Calculated properties

r2SCAN molecular dynamics gives the recoil ejection of GeH from the surface of Ge(110) surface with every top-layer atom capped by a single H (1.36 nm² cell, 0 K, one simulation of a 8.827 eV kick along the outward normal to the whole GeH unit, which is anchored by 3 Ge-Ge bonds and whose Ge sits 1.26 Å below the top atom) a magnetisation integrated within the GeH group's atomic spheres at t = 123.99 fs of 0.41 Bohr magnetons and a magnetisation integrated within the GeH group's atomic spheres at t = 164.19 fs of 0.33 Bohr magnetons.
r2SCAN molecular dynamics predicts that the recoil ejection of GeH from the surface of Si0.5Ge0.5(100)-(2×1), with one H on each dimer atom (kick along the outward normal to the group GeH as a whole, which has 1 Ge-Ge and 2 Ge-Si bonds to the surface and whose Ge lies 1.46 Å below the highest atom, 1.22 nm² cell at 0 K, one trajectory after a recoil of 9.53 eV) has a magnetisation integrated within the GeH group's atomic spheres at t = 112.58 fs of 0.00 Bohr magnetons, a magnetisation integrated within the GeH group's atomic spheres at t = 140.42 fs of 0.23 Bohr magnetons and a magnetisation integrated within the GeH group's atomic spheres at t = 174.02 fs of 0.28 Bohr magnetons.